{"compound": "m-HfO2(001) on a-SiO2", "system": "Hf atom (bonded to 5 O at 2.00 to 2.63 Å and 1 Hf at 3.24 Å; 1.7 Å from the defect's centre; 1.1 Å into the monoclinic HfO2 from the interface) at an O vacancy (charge 0; 0.7 Å into the monoclinic HfO2 from the interface) in a stack", "method": "PBEsol ΔSCF on HSE06 geometries", "remark": "atoms' shifts narrowly missed their lab check; one small model of the interface; the frozen core made Hf's shifts 21% too large in test molecules", "Hf 4f binding energy shift with respect to the same atom without the defect [eV]": -0.41, "initial-state Hf 4f binding energy shift relative to the same atom in the defect-free structure [eV]": 0.06, "contribution of final-state screening to the hafnium 4f XPS shift compared with the same atom without the defect [eV]": -0.47}